Relaxed structures from a DFT study of cyclo[C(CH3)(SiI2)CHCHCHCH] adsorbed on Si-terminated ZrSi2(021) (axes c < a < b)

They can include metastable forms and reference structures, such as a clean host or a free molecule. Learned potentials proposed many of the starting structures, and made any amorphous part.

A slab (C6H7I2Si37Zr18), relaxed in rev-vdW-DF2 with the first 30 atoms held:
70
Lattice="9.9472 0 0 -3.7619 9.2084 0 0 0 27.5" pbc="T T F"
Si 2.498 0.55 6
Si 4.559 3.619 6
Si 6.621 6.689 6
Si 7.399 1.712 6.352
Si -0.487 4.781 6.352
Si 1.575 7.851 6.352
Zr 9.669 0.187 7.045
Zr 1.783 3.256 7.045
Zr 3.845 6.326 7.045
Zr 4.782 1.242 7.301
Zr 6.844 4.311 7.301
Zr -1.041 7.381 7.301
Si -0.833 2.787 7.993
Si 1.229 5.856 7.993
Si 3.291 8.926 7.993
Si 2.007 0.879 8.345
Si 4.068 3.949 8.345
Si 6.13 7.018 8.345
Si 5.917 2.707 9.291
Si -1.969 5.777 9.291
Si 0.093 8.846 9.291
Si 8.756 0.8 9.642
Si 0.871 3.869 9.642
Si 2.932 6.939 9.642
Zr 3.141 2.345 10.335
Zr 5.202 5.414 10.335
Zr -2.683 8.484 10.335
Zr 6.14 0.33 10.591
Zr 8.202 3.4 10.591
Zr 0.316 6.469 10.591
Si 0.512 1.906 11.325
Si 2.571 4.957 11.279
Si 4.626 8.029 11.305
Si 5.437 3.03 11.631
Si -2.445 6.076 11.61
Si -0.374 9.179 11.611
Si 7.296 1.793 12.61
Si -0.618 4.823 12.58
Si 1.452 7.946 12.573
Si 4.29 5.974 13.007
Si -3.574 9.114 13.025
Si 2.276 2.924 13.072
Zr -1.213 7.489 13.499
Zr 4.599 1.381 13.57
Zr 6.648 4.419 13.585
Zr 1.668 5.557 13.856
Zr 3.712 8.603 13.954
Zr -0.363 2.47 14.111
Si 6.129 7.077 14.305
Si 1.986 0.842 14.432
Si 3.945 4.073 14.53
Si 6.918 1.988 14.92
Si -0.899 5.136 14.882
Si 1.095 8.113 14.884
C 1.71 1.15 16.342
C 1.308 2.596 16.39
H 2.017 3.422 16.366
Si 6.247 7.834 16.475
C 9.316 1.404 16.712
C -0.053 2.69 16.674
H 2.666 0.923 16.84
H -0.589 3.611 16.891
C 0.497 0.429 17.014
H 8.319 1.228 17.111
I 3.749 7.656 17.057
I 7.382 6.155 17.981
C 0.718 0.438 18.551
H -2.168 9.045 18.83
H 0.883 1.476 18.879
H 9.789 0.042 19.087

A slab (C6H7I2Si37Zr18), relaxed in rev-vdW-DF2 with the first 30 atoms held:
70
Lattice="9.9472 0 0 -3.7619 9.2084 0 0 0 27.5" pbc="T T F"
Si 2.498 0.55 6
Si 4.559 3.619 6
Si 6.621 6.689 6
Si 7.399 1.712 6.352
Si -0.487 4.781 6.352
Si 1.575 7.851 6.352
Zr 9.669 0.187 7.045
Zr 1.783 3.256 7.045
Zr 3.845 6.326 7.045
Zr 4.782 1.242 7.301
Zr 6.844 4.311 7.301
Zr -1.041 7.381 7.301
Si -0.833 2.787 7.993
Si 1.229 5.856 7.993
Si 3.291 8.926 7.993
Si 2.007 0.879 8.345
Si 4.068 3.949 8.345
Si 6.13 7.018 8.345
Si 5.917 2.707 9.291
Si -1.969 5.777 9.291
Si 0.093 8.846 9.291
Si 8.756 0.8 9.642
Si 0.871 3.869 9.642
Si 2.932 6.939 9.642
Zr 3.141 2.345 10.335
Zr 5.202 5.414 10.335
Zr -2.683 8.484 10.335
Zr 6.14 0.33 10.591
Zr 8.202 3.4 10.591
Zr 0.316 6.469 10.591
Si 0.517 1.881 11.27
Si 2.574 4.959 11.257
Si 4.629 8.02 11.256
Si 5.386 3.049 11.673
Si -2.486 6.139 11.672
Si -0.416 9.188 11.683
Si 7.216 1.832 12.579
Si -0.666 4.905 12.576
Si 1.402 7.967 12.581
Si 4.286 6.032 12.919
Si 2.293 2.994 13.02
Si -3.605 9.022 13.019
Zr 6.601 4.476 13.635
Zr 4.582 1.393 13.743
Zr -1.255 7.508 13.739
Zr -0.405 2.499 13.769
Zr 1.659 5.56 13.85
Zr 3.726 8.641 13.849
Si 1.83 0.998 14.347
Si 3.933 4.188 14.515
Si 5.858 7.055 14.517
Si 7.084 1.999 14.912
Si -0.872 4.969 14.908
Si 1.251 8.068 14.924
Si 1.922 0.983 16.691
I 4.326 1.769 16.941
I -1.687 7.637 16.965
H 8.879 1.178 17.108
H 0.402 3.641 17.132
C 0.911 3.107 17.934
C 9.363 0.989 18.078
C 0.8 1.637 18.154
H 5.656 9.109 18.224
H 8.725 1.418 18.867
C 1.756 3.631 18.87
H 2.068 4.673 18.932
C 1.628 1.395 19.361
H 1.758 0.415 19.819
C 2.196 2.574 19.755
H 2.884 2.704 20.589

A slab (C6H7I2Si37Zr18), relaxed in rev-vdW-DF2 with the first 30 atoms held:
70
Lattice="9.9472 0 0 -3.7619 9.2084 0 0 0 27.5" pbc="T T F"
Si 2.498 0.55 6
Si 4.559 3.619 6
Si 6.621 6.689 6
Si 7.399 1.712 6.352
Si -0.487 4.781 6.352
Si 1.575 7.851 6.352
Zr 9.669 0.187 7.045
Zr 1.783 3.256 7.045
Zr 3.845 6.326 7.045
Zr 4.782 1.242 7.301
Zr 6.844 4.311 7.301
Zr -1.041 7.381 7.301
Si -0.833 2.787 7.993
Si 1.229 5.856 7.993
Si 3.291 8.926 7.993
Si 2.007 0.879 8.345
Si 4.068 3.949 8.345
Si 6.13 7.018 8.345
Si 5.917 2.707 9.291
Si -1.969 5.777 9.291
Si 0.093 8.846 9.291
Si 8.756 0.8 9.642
Si 0.871 3.869 9.642
Si 2.932 6.939 9.642
Zr 3.141 2.345 10.335
Zr 5.202 5.414 10.335
Zr -2.683 8.484 10.335
Zr 6.14 0.33 10.591
Zr 8.202 3.4 10.591
Zr 0.316 6.469 10.591
Si 0.51 1.903 11.302
Si 2.571 4.961 11.286
Si 4.626 8.025 11.309
Si 5.43 3.038 11.634
Si -2.463 6.087 11.614
Si -0.368 9.177 11.615
Si 7.271 1.801 12.594
Si -0.642 4.859 12.587
Si 1.456 7.945 12.578
Si 4.291 5.96 13.036
Si -3.57 9.108 13.026
Si 2.279 2.909 13.074
Zr -1.214 7.486 13.503
Zr 4.62 1.384 13.581
Zr 6.637 4.426 13.594
Zr 1.662 5.557 13.867
Zr -0.382 2.51 14.036
Zr 3.721 8.61 13.954
Si 1.995 0.811 14.427
Si 6.125 7.087 14.352
Si 3.896 4.05 14.577
Si 6.98 1.982 14.916
Si -0.921 5.118 14.912
Si 1.108 8.113 14.892
H 0.696 3.161 15.986
C 0.395 2.108 16.237
C 1.565 1.142 16.264
Si 6.341 7.741 16.591
H 2.47 1.653 16.666
I 3.839 8.1 17.034
C 1.183 0.086 17.344
H -0.723 8.122 17.437
C -0.255 1.955 17.52
H -1.025 2.632 17.896
I 6.806 5.638 17.921
C -1.362 8.737 18.091
C 0.201 0.851 18.176
H 3.003 0.373 18.46
H -1.656 8.121 18.952
H -0.154 0.493 19.143

A slab (C6H7I2Si37Zr18), relaxed in rev-vdW-DF2 with the first 30 atoms held:
70
Lattice="9.9472 0 0 -3.7619 9.2084 0 0 0 27.5" pbc="T T F"
Si 2.498 0.55 6
Si 4.559 3.619 6
Si 6.621 6.689 6
Si 7.399 1.712 6.352
Si -0.487 4.781 6.352
Si 1.575 7.851 6.352
Zr 9.669 0.187 7.045
Zr 1.783 3.256 7.045
Zr 3.845 6.326 7.045
Zr 4.782 1.242 7.301
Zr 6.844 4.311 7.301
Zr -1.041 7.381 7.301
Si -0.833 2.787 7.993
Si 1.229 5.856 7.993
Si 3.291 8.926 7.993
Si 2.007 0.879 8.345
Si 4.068 3.949 8.345
Si 6.13 7.018 8.345
Si 5.917 2.707 9.291
Si -1.969 5.777 9.291
Si 0.093 8.846 9.291
Si 8.756 0.8 9.642
Si 0.871 3.869 9.642
Si 2.932 6.939 9.642
Zr 3.141 2.345 10.335
Zr 5.202 5.414 10.335
Zr -2.683 8.484 10.335
Zr 6.14 0.33 10.591
Zr 8.202 3.4 10.591
Zr 0.316 6.469 10.591
Si 0.512 1.895 11.313
Si 2.566 4.949 11.261
Si 4.626 8.008 11.295
Si -2.476 6.058 11.625
Si -0.38 9.205 11.618
Si 5.418 3.057 11.673
Si 7.27 1.816 12.588
Si -0.655 4.879 12.628
Si 1.423 7.947 12.6
Si 2.272 2.966 12.976
Si -3.583 9.113 13.01
Si 4.362 5.985 13.126
Zr -1.229 7.53 13.439
Zr 4.585 1.405 13.606
Zr 6.648 4.42 13.687
Zr 1.691 5.536 13.829
Zr 3.701 8.624 13.866
Zr -0.351 2.548 14.055
Si 1.901 0.895 14.389
Si 3.855 3.997 14.533
Si 6.142 7.152 14.451
Si 7.019 1.91 14.907
Si 1.12 7.989 14.972
Si -0.765 5.208 15.052
Si -1.089 8.539 16.044
C 6.325 7.104 16.412
H 4.977 5.266 16.623
C 5.999 5.651 16.596
C 7.122 4.909 16.805
C -1.6 5.758 16.786
I 0.124 2.176 16.938
H 5.641 7.803 16.918
H 7.147 3.84 17.019
C -2.163 7.203 16.992
H -0.85 5.49 17.548
I 3.941 0.833 17.641
C -2.26 7.493 18.5
H -2.702 8.485 18.679
H 7.057 6.737 18.996
H -1.266 7.47 18.971

A slab (C6H7I2Si37Zr18), relaxed in rev-vdW-DF2 with the first 30 atoms held:
70
Lattice="9.9472 0 0 -3.7619 9.2084 0 0 0 27.5" pbc="T T F"
Si 2.498 0.55 6
Si 4.559 3.619 6
Si 6.621 6.689 6
Si 7.399 1.712 6.352
Si -0.487 4.781 6.352
Si 1.575 7.851 6.352
Zr 9.669 0.187 7.045
Zr 1.783 3.256 7.045
Zr 3.845 6.326 7.045
Zr 4.782 1.242 7.301
Zr 6.844 4.311 7.301
Zr -1.041 7.381 7.301
Si -0.833 2.787 7.993
Si 1.229 5.856 7.993
Si 3.291 8.926 7.993
Si 2.007 0.879 8.345
Si 4.068 3.949 8.345
Si 6.13 7.018 8.345
Si 5.917 2.707 9.291
Si -1.969 5.777 9.291
Si 0.093 8.846 9.291
Si 8.756 0.8 9.642
Si 0.871 3.869 9.642
Si 2.932 6.939 9.642
Zr 3.141 2.345 10.335
Zr 5.202 5.414 10.335
Zr -2.683 8.484 10.335
Zr 6.14 0.33 10.591
Zr 8.202 3.4 10.591
Zr 0.316 6.469 10.591
Si 0.52 1.889 11.269
Si 2.581 4.954 11.3
Si 4.642 8.016 11.284
Si 5.449 3.049 11.653
Si -2.496 6.123 11.684
Si -0.403 9.175 11.655
Si 7.27 1.763 12.577
Si -0.659 4.896 12.589
Si 1.431 7.99 12.631
Si -3.595 9.095 12.939
Si 2.181 2.939 12.965
Si 4.328 6.027 13.023
Zr 4.527 1.459 13.629
Zr 6.61 4.465 13.703
Zr -1.276 7.548 13.663
Zr -0.42 2.491 13.839
Zr 1.633 5.61 13.874
Zr 3.733 8.604 13.891
Si 3.794 4.058 14.444
Si 6.039 7.191 14.443
Si 1.768 0.972 14.484
Si -0.851 5.036 14.931
Si 6.948 2.015 14.958
Si 1.136 8.233 15.083
Si 4.433 1.936 16.286
H 5.156 9.162 16.533
C 7.831 0.023 16.613
H 3.509 7.121 16.694
C 3.214 8.172 16.705
C 7.093 1.318 16.783
I 5.663 4.564 16.759
C 1.797 8.631 16.919
C 5.707 0.912 17.344
H 7.609 2.07 17.402
H 1.217 8.035 17.642
I 2.388 2.21 17.779
C 5.665 1.063 18.864
H 5.792 2.116 19.159
H 6.48 0.479 19.325
H 4.71 0.707 19.273
